DFT results

crystal & symmetry & system & theory & remark & result \\
\hline
zinc-blende gallium(III) phosphide & F-43m & Co_i & hybrid DFT (HSE06) & a lower state may be missing; a charge may not be stable; this method missed its lab check & lower end of the stable charge-state range -1 e \\
Al3Sc (scandium trialuminide) & Pm-3m & Ga diffusion by exchange with a vacancy, Al-site species + V_Al pair, chemical-potential range cut off by elemental precipitation or spontaneous vacancies, stability against other compounds not imposed & PBEsol on r2SCAN geometries & the same calculation in r2SCAN missed its lab check; diffusion in real samples may be far faster & activation energy of diffusion with equilibrium vacancies, Al-rich 2.55 eV; activation energy of diffusion with equilibrium vacancies, Sc-rich 1.92 eV \\
gas-phase dissociative ionization e⁻ + Ge(OH)(acac) → Ge(OH)⁺ + acac + 2 e⁻ & - & acac: acetylacetonato & PBE0-D3(BJ)//ωB97X-D3(BJ) & not checked against measurements & 0 K thermochemical limit for the reaction 10.91 eV \\
gaseous AlMe3(C2H4) & - & name: (ethylene)trimethylaluminium & ωB97M-V without VV10//ωB97X-D3(BJ) & not checked against measurements & electronic contribution to the mean static polarizability 13.9 Å³ \\
fcc Cu(111) / D023 Al3Zr(114) junction & - & layers listed bottom to top, 22:2 commensurate supercell, up to 2.1% strain, close-packed directions misaligned by 7° between successive crystals & DFT (r2SCAN) & an idealized interface & net sheet charge density of the lower Cu (Bader partitioning) -5.9 e/nm²; net Bader charge per area of the upper Al3Zr 5.9 e/nm² \\
Cu & Fm-3m & Co on Cu's site at the intrinsic stacking fault on (111) & RPBE on r2SCAN geometries & not checked against measurements & segregation energy at the site closest to the fault plane (negative = bound) 0.059 eV; segregation energy at the lowest-energy site near the fault (negative = bound) -0.005 eV \\
aqueous cleavage of the Si-C bond of Si(OH)3-C≡CH (a cluster model of a low-k film, as made or after a plasma) by OH⁻ & - & associative attack at 1 molar etchant, with 3 more water molecules included explicitly & DLPNO-CCSD(T)/CBS//B3LYP-D4 plus ωB97M-V/SMD solvation & this method missed its lab check; the change with temperature is unreliable & lg(k/s⁻¹) per bond from Eyring theory at 80 °C and c(etchant) = 1 mol/L 3.8 \\
a-Al2O3 (7.2 OH/nm²) & - & reaction SiMe2(C2H4CF3)(NMe2) → SiMe2(C2H4CF3)* + NMe2* (SiMe2(C2H4CF3)(NMe2) = (dimethylamino)dimethyl(3,3,3-trifluoropropyl)silane), surface cell area 1.11 nm² & rev-vdW-DF2//r2SCAN+rVV10 & r2SCAN+rVV10 missed its lab check on barriers; crowded by its periodic images; one patch of a glass that a learned potential made; other bonds change too; the slab has a lower form & E_TS − E_IS, with the adsorbed state as initial state (IS) 1.51 eV; transition-state energy referenced to the reactants at infinite separation 0.29 eV \\
an O vacancy near the interface of amorphous HfO2 on monolayer WSe2 & - & 1.5 Å into the amorphous HfO2 from interface 2, at a site bonded to 3 Hf & HISS & one site in one model; shallow levels aren't counted; a nearby site is lower; a lower state of another sort isn't counted; a lower structure may be missing & q (stable for all E_F in the 1L-WSe2 gap) 2 e \\
gas-phase conversion of BCl3 to BCl2SiH3 via silylation by Si2H6 with release of SiH3Cl & - & - & transition-state theory with Eckart tunneling on r2SCAN-D4//ωB97X-D3(BJ) & not checked against measurements & log10 of the bimolecular rate constant in cm³/(molecule·s) at 100 °C (high-pressure limit) -36.4; log10 of the bimolecular rate constant in cm³/(molecule·s) at 200 °C (high-pressure limit) -31.7; log10 of the bimolecular rate constant in cm³/(molecule·s) at 300 °C (high-pressure limit) -28.7; log10 of the bimolecular rate constant in cm³/(molecule·s) at 400 °C (high-pressure limit) -26.5 \\
Ir (iridium) & Fm-3m & freestanding 0.95-nm-thick (110)-oriented thin film, 7 monolayers, 300 K, transport along [001] & PBEsol on rescaled r2SCAN geometries & not checked against measurements & G_ball/W (ΔE_F = -0.2 eV) 17.9 G₀/nm; G_ball/W (ΔE_F = -0.1 eV) 18.4 G₀/nm; G_ball/W (ΔE_F = +0.1 eV) 14.8 G₀/nm; G_ball/W (ΔE_F = +0.2 eV) 14.7 G₀/nm \\
a-HfO2 on a-InGa3Zn2O8 & - & Zn atom (bonded to 1 F at 1.96 Å and 3 O at 2.02 to 2.04 Å; bonded to the added F; 2.3 Å into the amorphous InGa3Zn2O8 from the interface) at an O vacancy with added F (charge +1; 0.8 Å into the amorphous InGa3Zn2O8 from the interface) in a stack & r2SCAN ΔSCF on HSE06 geometries & atoms' shifts narrowly missed their lab check; one small model of the interface; includes a wider rearrangement of the stack & Zn 2p core-level shift with respect to the mean binding energy in the interior of a-InGa3Zn2O8 without the defect 0.65 eV \\
amorphous ZrF4 & - & reaction Zr* + 4 F* + 4 SiCl4(g) → Zr vacancy + ZrCl4(g) + 4 SiFCl3(g) at a top Zr atom (originally bonded to 6 F), 1.39 nm² cell & RPBE//r2SCAN+rVV10 & r2SCAN+rVV10 missed its lab check on which materials etch; one site of one small amorphous model & total reaction energy per atom removed 0.46 eV \\
CH3CH2CH2CH(a) → CH3CH2CH2C(a) + H(a) on RhAl(110)-Al/Rh & - & - & r2SCAN+rVV10//rev-vdW-DF2 & not checked against measurements & energy change of the surface reaction, each species adsorbed on its own -0.20 eV \\
α-quartz silicon dioxide & P3221 & K_i-C_O pair, charge +2, C1 symmetry, local vibrational mode: the only one, in a phonon gap & HSE06 at r2SCAN's lattice & its lab check passed, but had no case like this; may lie within the host's longitudinal optical band & harmonic vibrational wavenumber 921 cm^-1 \\
gas-phase dissociative ionization e⁻ + BBr3(py) → BBr3 + pyridine⁺ + 2 e⁻ & - & py: pyridine & r2SCAN-D4//ωB97X-D3(BJ) & not checked against measurements & 0 K thermochemical limit for the reaction 10.01 eV \\
NBN* on Mo(321) & - & - & rev-vdW-DF2 & this method missed its lab check & ΔE_f (vs. NH3(g), BH3(g), H2(g)) -3.58 eV \\
thermal ALD of Rh on Rh(111) from Rh(Me-amd)(CO)2, then O2 & - & doses: 10 Pa for 2 s then 100 Pa for 10 s, with 5 s purges, Me-amd: N,N'-dimethylacetamidinate & a mean-field microkinetic model on RPBE//rev-vdW-DF2 (worse than guessing on published processes) & this model missed its lab check; the model has no sink for the precursor's carbon, so any that stays limits growth; self-limited growth, with solid C favoured; growth that counts as self-limited may still rise with the dose & net Rh gain per ALD cycle at a substrate temperature of 200 °C 22 atoms/nm² \\
bare silicon (001) wafer surface, 2×1 reconstructed & - & reaction BH3(g) → BH2* + H* (dissociative adsorption) at the two atoms of one dimer (bare Ge and bare Ge), 2.36 nm² supercell & r2SCAN+rVV10 & this method missed its lab check on barriers & surface reaction barrier from the adsorbed reactant, E_act 0.10 eV; apparent barrier referenced to separated reactants -1.42 eV; reverse barrier 0.12 eV \\
In–Sb bond cleavage in InCl2(H2O)-SbH2 (a cluster model of InSb) by HCl in aqueous solution & - & explicit solvation by 3 extra waters, 1 molar etchant in preassociated form, bond from metal to entering group formed first & ωB97M-V/C-PCM//B3LYP-D4 & this method missed its lab check; the metal has fewer neighbors than in many solids, so may react far more easily than its film; the metal may hold too few waters; ωB97M-V's barriers on metals are below measured ones & maximum Gibbs energy rise from the reactants or any minimum to a later transition state at 25 °C 94.5 kJ mol⁻¹; common logarithm of the transition-state theory (TST) rate per bond per second with 1 molar pre-associated etchant at 25 °C -3.8 \\
reaction Al(CH3)(Cp)* → Al(CH3)* + (Cp)* on Al/Ir-terminated IrAl(110) & - & - & rev-vdW-DF2 & this method puts whole depositions too far uphill & energy change of the surface reaction, each species adsorbed on its own 0.14 eV \\
B-doped SiGe (F-43m, 2.2×10²⁰ cm⁻³, 0.926% of Si sites substituted) & - & ordered alloy, neutral dopants in a periodic supercell, undoped r2SCAN lattice parameters & DFT (r2SCAN) & not checked against measurements & SOC-induced change in E_VBM − E_F (undoped host, rigid-band approximation, same hole concentration) 0.051 eV \\
the reactant complex of the gas-phase reaction Zr(N(CH3)2)4 + HOSiH2OSiH2OH → Zr(OSiH2OSiH2OH)(N(CH3)2)3 + HN(CH3)2 & - & singlet; second reactant: a molecular model of a pair of neighbouring silanols; surface modeled: silica & ωB97M-V//ωB97X-D3(BJ) & not checked against measurements & ΔH(298 K) relative to separated reactants -87.8 kJ mol⁻¹ \\
process C5F10O(g) + e⁻ → CF3C(O)C(CF3)2(g) + F⁺(g) + 2e⁻ & - & parent molecule: perfluoro(3-methyl-2-butanone) & r2SCAN-D4//ωB97X-D3(BJ) & - & 0 K thermochemical limit for the reaction 21.74 eV \\
InN (indium(III) nitride) & P63mc & sodium interstitial at the I_2 intrinsic stacking fault on the (0001) plane, defect charge of +1 & DFT (r2SCAN) & not checked against measurements & minimum segregation energy over sites in the planar fault, for the side of the polar fault on which the defect has the lower energy, negative if bound to the fault 0.284 eV; minimum segregation energy over sites near the planar fault, for the side of the polar fault on which the defect has the lower energy, negative if bound to the fault -0.003 eV \\
chlorine-passivated Ge(100)-2×1 surface with one chlorine atom on each dimer atom & - & etch step (*Ge)2(*GeCl)GeCl + HF(g) → (*Ge)2(*GeCl)GeF + HCl(g) (HF replacing Cl), cell area 1.28 nm² & r2SCAN+rVV10 & its k-points omit Γ, so the gap may be too wide & highest occupied level of the slab relative to the vacuum level before reaction -6.41 eV; lowest unoccupied orbital energy of the initial slab on the absolute vacuum scale -5.10 eV; highest occupied energy level of the slab relative to vacuum after the reaction step and removal of any gaseous product -6.49 eV \\
NiAl (nickel monoaluminide) & Pm-3m & constant hydrostatic P = 8 GPa, tension ∥ [100], other σ_ij relaxed, σ and ε referenced to the state under P alone & DFT (r2SCAN) & past the first instability in r2SCAN & length of the most stretched Ni–Ni bond at 55% tensile strain 4.373 angstrom; length of the most stretched Ni–Ni bond at 57.5% tensile strain 4.444 angstrom; length of the most stretched Ni–Ni bond at 60% tensile strain 4.514 angstrom; length of the most stretched Ni–Ni bond at 62.5% tensile strain 4.585 angstrom; length of the most stretched Ni–Ni bond at 65% tensile strain 4.655 angstrom; length of the most stretched Ni–Ni bond at 67.5% tensile strain 4.726 angstrom \\
SiF3-OGe(OH)3 + H3O⁺ acid hydrolysis reaction (aqueous, Si-O cleavage, SiGe oxide cluster model) & - & associative attack at 1 molar etchant, with 3 more water molecules included explicitly & ωB97M-V/SMD//B3LYP-D4 & this method missed its lab check; probably too high, as the hydronium must stay beside the bond & third-intermediate (adduct) electronic energy relative to the reactants at infinite separation -29.6 kJ mol⁻¹; electronic energy ΔE of transition state 4 (Si–O bond rupture) referenced to the free reactants -24.0 kJ mol⁻¹; electronic energy of the exit-channel complex relative to the separated-reactant asymptote -29.5 kJ mol⁻¹ \\
amorphous In-Ga-Zn oxide (In:Ga:Zn = 10:1:1) & - & O atom (of a hydroxyl; neighbours In at 2.12 Å (which has 6 O), In at 2.27 Å (5 O), In at 2.31 Å (6 O); H at 1.002 Å; 1.0 Å from the defect) at interstitial H (charge +1; as a hydroxyl; nearest metals In at 2.7 Å, In at 2.7 Å, In at 2.8 Å, In at 2.8 Å and In at 2.9 Å), 1 eV broadening, energy scale calibrated to ZnO's measured peak & r2SCAN with a full core hole & such values missed their lab check; a learned potential made the glass & O K-edge absorption threshold (taken at a cross-section of 0.25 Mb) 533.00 eV; O K-edge absorption centroid position in the 528–548 eV window 539.62 eV; oxygen K-edge absorption peak energy (1st of 2 peaks) 534.3 eV; O K-edge XAS peak position (peak 2 of 2) 539.1 eV \\
slab model of the monoclinic ZrO2 (110) surface (P21/c, free-standing, 6 cation layers) & - & adsorbate-free & HSE06 on r2SCAN+rVV10 geometries & not checked against measurements; the k-mesh can miss a band edge & average ionization potential of the two surfaces 6.75 eV; electron affinity referenced to the mean vacuum level of the two surfaces 1.55 eV; calculated energy band gap (counting any surface states) 5.2 eV \\
SiF2 adsorbed at the Ru/Si-terminated (110) face of CsCl-type RuSi & - & - & rev-vdW-DF2 & - & d_min(Si–Ru), adsorbate Si to surface Ru 2.42 angstrom; shortest Si(adsorbate)–Si(surface) bond length 2.91 angstrom; r(F–Si) within the adsorbate 1.61 angstrom \\
H adatom on Ru(0001) precovered with 5.0 H atoms per nm² & - & supercell area of 1.59 nm² & RPBE//rev-vdW-DF2 & the same calculation in rev-vdW-DF2 missed its lab check on clean surfaces; the clean surface's cell may differ in width & change in E_ads with respect to the pristine surface (positive = less strongly bound) 0.03 eV \\